Computed values

We ran TASK on r2SCAN+rVV10 geometries on HfS2 (P-3m1) with Nb on 4.17% of the Hf sites (6.2×10²⁰ cm⁻³) (bulk layered crystal, periodic array of neutral dopants, at the undoped r2SCAN+rVV10 lattice, site symmetry 2/m, no spin-orbit coupling) (remark: not checked against measurements; another form is close in energy, and other methods may prefer it) and found that its calculated Ē(second-lowest majority-spin Nb d gap level) − E_VBM is 1.55 eV, its calculated bottom of the second-lowest majority-spin Nb d level in the gap (above the valence band edge) is 1.46 eV, its calculated top of the second-lowest majority-spin Nb d level in the gap (above the valence band edge) is 1.59 eV, its filling of the second-lowest majority-spin Nb d level in the gap is 0.0 % and its share on Nb of the second-lowest majority-spin Nb d level in the gap is 61 %. We ran HSE06 on a nearest-neighbor Au_Si–Feᵢ pair in silicon (Si) (in its lowest form at each charge) (remark: the spin is unsure) and found that its lowest eigenvalue of the elastic dipole tensor in charge state -1, with the Fermi level at the VBM (positive for lattice expansion) is 3.4 eV, its intermediate principal value of the force dipole tensor (elastic dipole, positive for dilation of the crystal) in the -1 charge state, EF at the valence band top is 5.7 eV and its P1 in the -1 charge state for EF = Ev (elastic dipole principal values ordered P1 ≥ P2 ≥ P3, positive for dilatation of the crystal) is 8.0 eV. When an ordered monolayer of the carboxylic acid C7H6O2 (R-COOH → RCOO* + ½ H2, R = phenyl) on bare Cu(110) (3.72 molecules per nm², 1 per cell) is calculated with rev-vdW-DF2 (remark: this kind of calculation missed its lab check; such changes were mostly too negative; a thicker slab binds a little more weakly), the ΔWF upon coating is -0.50 eV. We ran r2SCAN on r2SCAN+rVV10 geometries on a Co atom (in C12H10Co2O6; bonded to 6 C and Co) of reacted dicobalt hexacarbonyl tert-butylacetylene (rearranged) on pristine (-111) facet of m-ZrO₂ (coverage 0.75 per nm²) (remark: other products may be lower) and found that its net Bader charge of the cobalt atom in the ground state is 0.55 e, its Q_Bader of Co (final state, incl. core-hole charge) is 0.40 e and its change in adsorbate Bader electron population from the ground state to the core-hole state (overestimates electron transfer) is 0.18.